DFT results

compound & space group & case & functional & remark & result & expt. \\
\hline
oxide argyrodite Li6PO5Br & - & - & DFT-PBEsol & - & bulk modulus 64 GPa & - \\
1T-SiTe2 & - & [11-20] axis strained uniaxially by +1.5% & BEEF-vdW & - & N(E) within ~0.2 eV of EF 0.460 states/eV per atom; mean magnitude of the group velocity on the Fermi surface 5.042 10⁵ m/s; strain energy 0.682 meV per atom; σ (uniaxial, tension positive) 0.499 GPa & - \\
Bi2Ba2O5 & P21/c, #14 & [010] axis strained uniaxially by -0.75% & DFT-PBEsol & - & average volume per atom 18.4 Å3/atom & - \\
Sn2AuCuCa & P-1, #2 & - & SOGGA & doubtful: it includes the strain energy of another functional's geometry & E_form -0.43 eV/atom & - \\
Au3K2CsC6 & C2/m, #12 & - & DFT (r2SCAN) & - & average volume per atom 25.9 Å3/atom & - \\
Al2Ag2S3Te & C2, #5 & - & MGGAC & - & average electron effective mass 0.28 m_0 & - \\
LuTaSe4 & P2/c & - & DFT (LDA) & doubtful: it includes the strain energy of another functional's geometry & E_form -1.02 eV/atom & - \\
Cu4Ag2Ni & R3m, #160 & - & PET-OMat-S (machine-learned potential) & - & bulk modulus 127 GPa & - \\
C32H16O6 & P21/c, #14 & 3 GPa & r²SCAN+D3(BJ) & - & wavenumber of the lowest-lying optical phonon at the Brillouin zone centre (negative if imaginary) 24.77 cm-1 & - \\
ZnSnEu3Te5 & R3m, #160 & under biaxial strain of +1.5% in the (0001) plane & DFT (r2SCAN) & - & calculated band-gap energy 0.00 eV & - \\
Sn3Rh7 & C2/m, #12 & 9 GPa & revTPSS & - & calculated band-gap energy 0.00 eV & - \\
VTlF8 & Amm2, #38 & [001] axis strained uniaxially by +2% & G0W0+BSE & - & binding energy Eb of the lowest-energy direct exciton 2.395 eV; energy of the lowest optically active exciton 3.586 eV & - \\
C10H6I6N2O2 & P-1 & - & r²SCAN+D3(BJ) & doubtful & average electron effective mass 3.71 m_0 & - \\
PtFe3 & Pm-3n, #223 & collinear up-up-down state & DFT (LDA) & - & N(E) within ~0.2 eV of EF 1.274 states/eV per atom; spin polarization near the Fermi level 2.40 %; maximum site-projected spin moment 2.521 μB; energy relative to the FM-initialized state 127.1 meV per Fe atom & PtFe3 (Cu3Au type, Pm-3m): ordered moment = 2.7 μB (for Fe, 4.2 K, atomically ordered) \\
Ti4TaNb3 & P4/mmm, #123 & - & DFT-PBEsol & - & bulk modulus 149 GPa & - \\
Ti5Co6Ta & Cmmm, #65 & - & SevenNet-l3i5 (machine-learned potential) & - & average volume per atom 13.4 Å3/atom & - \\